Computed values

ScIn₄ (I4/m, No. 87) by r²SCAN -> absorptive part of the interband relative permittivity at 0.5 eV 106, absorptive part of the interband relative permittivity at 0.75 eV 85, absorptive part of the interband relative permittivity at 1 eV 57, absorptive part of the interband relative permittivity at 1.25 eV 44, absorptive part of the interband relative permittivity at 1.5 eV 32, absorptive part of the interband relative permittivity at 2 eV 30
silicon-III by r²SCAN -> absorptive part of the interband relative permittivity at 3 eV 40, absorptive part of the interband relative permittivity at 5 eV 13
AgTi₃S₆ (P-31c, No. 163) by r²SCAN -> absorptive part of the interband relative permittivity at 0.5 eV 2.3, absorptive part of the interband relative permittivity at 0.75 eV 1.5, absorptive part of the interband relative permittivity at 1 eV 5.8, absorptive part of the interband relative permittivity at 1.25 eV 9.4, absorptive part of the interband relative permittivity at 1.5 eV 11, absorptive part of the interband relative permittivity at 2 eV 7.0
ordered Sc₃SiTe₀.₅Se₁.₅ (C2/m, No. 12) by r²SCAN -> absorptive part of the interband relative permittivity at 3 eV 8.8, absorptive part of the interband relative permittivity at 5 eV 8.1